At the r2SCAN meta-GGA level, CaAg2Au4Sn (R-3m) shows a computed band gap of 0.00 eV.
According to HSE06 hybrid DFT, ZrCu2As2 (P-3m1) has a computed band gap of 0.00 eV.
At the HSE06 hybrid DFT level, Sr2AgCuS2F2 (P-4m2) shows a computed band gap of 2.48 eV.
At the r2SCAN meta-GGA level, Cm (Fm-3m) shows a computed band gap of 0.00 eV.
According to r2SCAN+rVV10, KAgZrSe3 (Cmcm) has a computed band gap of 0.65 eV.
At the HSE06 hybrid DFT level, GdThTe4 (Imm2) shows a computed band gap of 0.00 eV.
According to HSE06 hybrid DFT, RbNpSbO6 (Imma) has a computed band gap of 2.96 eV.
At the HSE06 hybrid DFT level, CsTl2MoCl8 (P2/m) shows a computed band gap of 0.48 eV.
At the HSE06 hybrid DFT level, MgBeTe2 (P-4m2) shows a computed band gap of 2.93 eV.
According to HSE06 hybrid DFT, C6H12O4 (P2/c) has a computed band gap of 6.78 eV.
According to HSE06 hybrid DFT, Cs2KUBr6 (Fm-3m) has a computed band gap of 2.68 eV.
According to HSE06 hybrid DFT, HgInSeBr (P3m1) has a computed band gap of 1.77 eV.